Simulation summary

Within HISS, a (110) slab of SrScAgSSe2 (space group Cmcm, no. 63) (7.7 Å film) is found to have a calculated lowest direct band-gap energy E_dir of 3.079 eV.

The Ga_{Sn} defect in LaIr2SnSb (space group Cmme, no. 67) (1 in 6) was studied in PET-OMAD-S (machine-learned potential), where its substitution energy E_sub equals -0.22 eV.

A (10-10) slab of Fe2Mo (space group P63/mmc, no. 194) (4.0 Å film) was studied in HSEsol (remark: doubtful: it includes the strain energy of another functional's geometry), where its E_surf equals 2.65 J m-2.

The v_{Te}^× defect in a sheet of WSTe (48-atom cell, from the pure elements) was studied in HSE06, where its formation enthalpy equals 1.69 eV.

Within r2SCAN+rVV10, RuAg2SOF4 (space group Cm) (remark: doubtful) is found to have a directional harmonic mean hole mass ⟨1/mh*⟩⁻¹ of 0.887 m_0.

Within LDA, the v_{Hf}^× defect (site 2 of 3) in Hf3Se2Te4 (space group P3m1, no. 156) (36-atom cell) is found to have a near-Fermi-level density of states (DOS, window half-width ≈ 0.4 eV) of 0.366 states/eV per atom.

Within PBEsol, a neutral Br vacancy (site 2 of 2) in WTlOBr4 (space group C2/m) (28-atom cell, from the pure elements) (remark: doubtful: it includes the strain energy of another functional's geometry) is found to have a formation enthalpy of 2.36 eV.

A (001) slab of Rb3AuSn4 (space group Pmmn, no. 59) (13.1 Å film) was studied in LDA, where its ionisation energy equals 3.26 eV.